Task: estimate the r²SCAN+D4 result for La2MoO4(Te2O5)(TeO3) (Pnma).
Answer: theoretical band gap 3.4 eV